{"formula": "monoclinic CdZn2S3 (cadmium zinc sulfide)", "sg": "Cc", "case": "(010) surface, 11.7 Å thick", "xc": "PBEsol+D3(BJ)", "conduction band minimum below the vacuum level [eV]": 4.08}
{"formula": "wurtzite-derived Mg2SbN3 (110) surface", "sg": "Cmc21", "case": "10.2 Å thick", "xc": "PBEsol+D3(BJ)", "conduction band minimum below the vacuum level [eV]": 4.01}
{"formula": "triclinic In6HgTe4 (indium mercury telluride)", "sg": "P-1", "case": "(110) surface, 4.0 Å thick", "xc": "hybrid DFT (HSE06)", "remark": "doubtful: this k-mesh is coarse for a metal", "conduction band minimum below the vacuum level [eV]": 4.02}
{"formula": "MgAuBiTe3", "sg": "P21/m", "case": "(110) surface, 7.8 Å film", "xc": "optB86b-vdW", "conduction band minimum below the vacuum level [eV]": 4.03}
{"formula": "monoclinic AgBS2 (001) surface", "sg": "C2/c", "case": "9.2 Å thick", "xc": "hybrid DFT (HSE06)", "conduction band minimum below the vacuum level [eV]": 3.53}
{"formula": "ScAlO3 (scandium aluminate)", "case": "film with its surfaces parallel to the (010) planes, film thickness ~8 Å, plane indexed on the ordered lattice", "xc": "DFT (LDA)", "conduction band minimum below the vacuum level [eV]": 2.03}
{"formula": "tetragonal SrGaAlS4 (strontium gallium aluminum sulfide)", "sg": "P4/nbm", "case": "(100) surface, 11.0 Å thick", "xc": "hybrid DFT (HSE06)", "conduction band minimum below the vacuum level [eV]": 3.17}
{"formula": "orthorhombic ordered Ge0.75Si0.25 (010) surface", "sg": "Pmm2", "case": "slab thickness 6.5 Å, H-passivated", "xc": "mBEEF", "conduction band minimum below the vacuum level [eV]": 3.68}